monoclinic HfO<sub>2</sub>(-111) with hydroxyl coverages of 2.3 OH/nm² (terminal) and 2.3 OH/nm² (bridging), reaction O-Ta(NtBu)(NEt2)2* + H2O → O-Ta(NtBu)(NEt2)(OH)* + HNEt2 (co-reactant's ligand exchange; following O-H* + Ta(NtBu)(NEt2)3 → O-Ta(NtBu)(NEt2)2* + HNEt2; the grafted Ta is bonded to two O of the surface), surface supercell of 1.31 nm²
functional: RPBE//r²SCAN+rVV10
remark: not checked against measurements
adsorption energy before reaction (negative if bound): -0.49 eV
reaction energy (from the separated reactants to the separated products): -2.15 eV
reaction energy (from the separated reactants to the separated products, at the best site found): -2.31 eV
reaction energy (from the separated reactants to the adsorbed products, before desorption): -0.76 eV
desorption energy of the gaseous product: -1.39 eV

clean In-adatom InN(0001)-(2×2) surface, reaction Si2H6(g) → SiH3* + SiH3* (dissociative adsorption; SiH3 goes to the In adatom and SiH3 to the In rest atom) at an adatom and the nearest rest atom (bare In and bare In), surface supercell of 1.30 nm²
functional: HSE06-D3(BJ)//r²SCAN+rVV10
remark: not checked against measurements; its electronic state is in doubt; the surface has already gained unpaired spins
adsorption energy before reaction (negative if bound): -0.82 eV

bare GaAs (001) slab with a c(4×4)β surface reconstruction, reaction NH2N(CH3)2(g) → NH2* + N(CH3)2* (dissociative adsorption) at the two atoms of one dimer (bare As and bare As), mid-block dimer, 1.28 nm² periodic cell
functional: HSE06-D3(BJ)//r²SCAN+rVV10
remark: not checked against measurements
adsorption energy before reaction (negative if bound): -0.60 eV

OH-covered bixbyite In<sub>2</sub>O<sub>3</sub>(111), bridging OH site density 3.4 per nm², reaction O-In(NMe2)2* + H2O → O-In(NMe2)(OH)* + HNMe2 (co-reactant's ligand exchange; following O-H* + In(NMe2)3 → O-In(NMe2)2* + HNMe2; the grafted In is bonded to two O of the surface), surface supercell of 1.78 nm²
functional: r²SCAN+rVV10
remark: not checked against measurements
adsorption energy before reaction (negative if bound): -1.33 eV
reaction energy (from the separated reactants to the separated products): -0.10 eV
reaction energy (from the separated reactants to the separated products, at the best site found): -0.16 eV
reaction energy (from the separated reactants to the adsorbed products, before desorption): -0.97 eV
desorption energy of the gaseous product: 0.88 eV

HfF<sub>4</sub> (100), ligand transfer F* + Ti(NMe2)4 → NMe2* + TiF(NMe2)3, which hands NMe2 to a top Hf atom (originally bonded to 6 F), cell area 1.52 nm²
functional: r²SCAN+rVV10
remark: not checked against measurements
adsorption energy before reaction (negative if bound): -2.05 eV
reaction energy (from the separated reactants to the separated products): -0.56 eV
reaction energy (from the separated reactants to the adsorbed products, before desorption): -2.01 eV
desorption energy of the gaseous product: 1.46 eV

LaF<sub>3</sub> (0001), ligand transfer F* + Al(CH3)3 → CH3* + AlF(CH3)2, which hands CH3 to a top La atom (originally bonded to 9 F; already with 2 CH3 in place of as many F), cell area 1.33 nm²
functional: r²SCAN+rVV10
remark: not checked against measurements
adsorption energy before reaction (negative if bound): -1.60 eV
reaction energy (from the separated reactants to the adsorbed products, before desorption): -0.33 eV

clean germanium (111) surface with a 2×2 array of adatoms, reaction SiH3Cl(g) → SiH2Cl* + H* (dissociative adsorption; SiH2Cl goes to the Ge rest atom and H to the Ge adatom) at an adatom and the nearest rest atom (bare Ge and bare Ge), surface supercell of 1.66 nm²
functional: HSE06-D3(BJ)//r²SCAN+rVV10
remark: not checked against measurements
adsorption energy before reaction (negative if bound): -0.47 eV
reaction energy (from the separated reactants to the product): -0.32 eV
reaction energy (from the separated reactants to the product, at the best site found): -1.04 eV

LiF (100), ligand transfer F* + SiFCl3 → Cl* + SiF2Cl2, which hands Cl to a top Li atom (originally bonded to 5 F), cell area 1.18 nm²
functional: r²SCAN+rVV10
remark: not checked against measurements
adsorption energy before reaction (negative if bound): -0.43 eV
reaction energy (from the separated reactants to the separated products): -0.26 eV
reaction energy (from the separated reactants to the adsorbed products, before desorption): -0.57 eV
desorption energy of the gaseous product: 0.31 eV

a-SiO<sub>2</sub> with an areal fluorine density of 4.1×10¹⁴ cm⁻², etch step (*O)2SiF2 + CF3(g) → (*O)SiF2(CF3) + *O• (CF3• breaking the Si-O back bond, from the Si side; once the site has reacted with 1 HF), initial first coordination shell of one Si: F at 1.56, 1.57 Å and O at 1.60, 1.60 Å, in-plane cell area 1.45 nm²
functional: HSE06-D3(BJ)//r²SCAN+rVV10 with a ωB97M-V cluster correction
remark: not checked against measurements; one patch of a glass that a learned potential made; one site of one small amorphous model; the surface is metastable, as it has a lower form
adsorption energy before reaction (negative if bound): -0.19 eV
reaction energy (from the separated reactants to the product): 2.23 eV

α-AlF3(01-12) with one added AlF3 unit, ligand transfer F* + AlCl(CH3)2 → Cl* + AlF(CH3)2, which hands Cl to the added Al atom (originally bonded to 5 F; already with 2 Cl in place of as many F), 1.92 nm² cell
functional: r²SCAN+rVV10
remark: not checked against measurements
adsorption energy before reaction (negative if bound): -2.30 eV
reaction energy (from the separated reactants to the separated products): 0.25 eV

H-covered Si(111), reaction Ga(CH3)3(g) + H* → Ga(CH3)2* + CH4(g) (exchange with a surface group; the two bonds swap partners) at a surface Si atom, surface supercell of 1.15 nm²
functional: RPBE//r²SCAN+rVV10
remark: not checked against measurements
adsorption energy before reaction (negative if bound): 0.19 eV
reaction energy (from the separated reactants to the separated products): -0.58 eV
reaction energy (from the separated reactants to the adsorbed products, before desorption): -0.39 eV
desorption energy of the gaseous product: -0.19 eV

fluorinated bixbyite Y2O3(111), with 9.3 F per nm², etch step *YF3 + HF(g) → *YF3-F + H (on 1 O), where F is shared with Y (HF splitting its H-F bond), 1.94 nm² cell
functional: RPBE//r²SCAN+rVV10
remark: not checked against measurements; the surface has many forms, and lower ones may exist
adsorption energy before reaction (negative if bound): -0.39 eV
reaction energy (from the separated reactants to the product): 0.68 eV

adsorbate-free, TiO<sub>2</sub>-terminated (001) slab of tetragonal SrTiO<sub>3</sub>, etch step Br2(g) → Br (on 1 O) + Br (on 1 Ti) (Br2 breaking its Br-Br bond), cell area 1.21 nm²
functional: HSE06-D3(BJ)//r²SCAN+rVV10
remark: not checked against measurements
adsorption energy before reaction (negative if bound): -0.83 eV
reaction energy (from the separated reactants to the product): -1.00 eV

adsorbate-free AlAs(001)-c(4×4)β, reaction GaCl3(g) → GaCl2* + Cl* (dissociative adsorption) at the two atoms of one dimer (bare As and bare As), dimer at the middle position of its block, surface cell of 1.28 nm²
functional: r²SCAN+rVV10
remark: not checked against measurements
adsorption energy before reaction (negative if bound): -0.96 eV
reaction energy (from the separated reactants to the product): -0.68 eV

bare Al(111), reaction H2 → H* + H* (dissociative adsorption), 1.10 nm² cell
functional: rev-vdW-DF2//r²SCAN+rVV10
remark: not checked against measurements
adsorption energy before reaction (negative if bound): -0.04 eV
reaction energy (from the separated reactants to the product): 0.43 eV

clean anatase TiO<sub>2</sub> (101) surface, reaction Zr(NMe2)4 → Zr(NMe2)3* + NMe2* (dissociative adsorption), simulation cell of area 1.16 nm²
functional: HSE06-D3(BJ)//r²SCAN+rVV10
remark: not checked against measurements
adsorption energy before reaction (negative if bound): -3.95 eV
reaction energy (from the separated reactants to the product): -3.21 eV
reaction energy (from the separated reactants to the product, at the best site found): -4.04 eV

NH<sub>2</sub>/NH-terminated β-Si<sub>3</sub>N<sub>4</sub>(0001) (6.0 NH<sub>2</sub>/nm², 6.0 NH/nm²), etch step (*N)2(*NH)SiF + HF(g) → (*N)2SiF2···*NH2 (HF adding across the Si-N back bond (to *NH); biaxially strained by +4%), in-plane cell area of 1.62 nm²
functional: RPBE//r²SCAN+rVV10
remark: not checked against measurements
adsorption energy before reaction (negative if bound): -0.51 eV

otherwise clean (10-10)-oriented GaN surface, reaction NH3(g) + Cl* → NH2* + HCl(g) (exchange with a surface group; the molecule's H atom bonds to the surface group's Cl atom, and the rest of the molecule stays on the surface) at a surface Ga atom, with an H-terminated N neighbour, 1.32 nm² supercell
functional: RPBE//r²SCAN+rVV10
remark: not checked against measurements
adsorption energy before reaction (negative if bound): -1.22 eV
reaction energy (from the separated reactants to the separated products): 1.42 eV
reaction energy (from the separated reactants to the adsorbed products, before desorption): 1.27 eV
desorption energy of the gaseous product: 0.16 eV

bare MgO(100), ligand transfer O* + WOF4 → O-WOF3* + F*, which hands F to a top Mg atom (originally bonded to 5 O), 1.41 nm² cell
functional: rev-vdW-DF2//r²SCAN+rVV10
remark: not checked against measurements
adsorption energy before reaction (negative if bound): -2.41 eV
reaction energy (from the separated reactants to the product): -0.21 eV

diamond(100)-(2×1), with one F on each dimer atom, etch step (*C)2(*CF)CF + HF(g) → (*C)(*CF)CF2 + *CH (HF breaking the C-C back bond), 1.01 nm² cell
functional: r²SCAN+rVV10
remark: not checked against measurements
adsorption energy before reaction (negative if bound): -0.12 eV
reaction energy (from the separated reactants to the product): 4.50 eV

hydroxylated α-Al<sub>2</sub>O<sub>3</sub>(0001) (15.3 bridging OH nm⁻²), reaction O-H* + TiCp(NMe2)3 → O-Ti(C5H5)(NMe2)2* + HNMe2 (first ligand exchange), simulation cell of area 1.37 nm²
functional: r²SCAN+rVV10
remark: not checked against measurements
adsorption energy before reaction (negative if bound): -1.04 eV
reaction energy (from the separated reactants to the separated products, at the best site found): -0.43 eV
reaction energy (from the separated reactants to the adsorbed products, before desorption): 0.40 eV

otherwise H-terminated Ge(001)-(2×1), reaction SiHCl3(g) → SiHCl2* + Cl* (dissociative adsorption; SiHCl2 goes to the Ge atom and Cl to the Sn atom) at the two atoms of one dimer (bare Ge and bare Sn), surface supercell of 2.56 nm²
functional: HSE06-D3(BJ)//r²SCAN+rVV10
remark: not checked against measurements
adsorption energy before reaction (negative if bound): -0.62 eV
reaction energy (from the separated reactants to the product): -1.70 eV

clean Si(001)-2×1, with its top two layers of Ge, reaction SiH4(g) → SiH3* + H* (dissociative adsorption) at the two atoms of one dimer (bare Ge and bare Ge), 2.36 nm² cell
functional: HSE06-D3(BJ)//r²SCAN+rVV10
remark: not checked against measurements
adsorption energy before reaction (negative if bound): -0.53 eV

OH-covered a-Ta<sub>2</sub>O<sub>5</sub> with 4.7 OH nm⁻², reaction O-Zr(C5H5)(NMe2)2* + H2O → O-Zr(C5H5)(NMe2)(OH)* + HNMe2 (co-reactant's ligand exchange; following O-H* + ZrCp(NMe2)3 → O-Zr(C5H5)(NMe2)2* + HNMe2; the grafted Zr is bonded to one O of the surface; one surface proton has also moved), surface supercell of 1.27 nm²
functional: RPBE//r²SCAN+rVV10
remark: not checked against measurements; one patch of a glass that a learned potential made; the starting surface has a lower form
adsorption energy before reaction (negative if bound): 0.00 eV
reaction energy (from the separated reactants to the separated products, at the best site found): -0.81 eV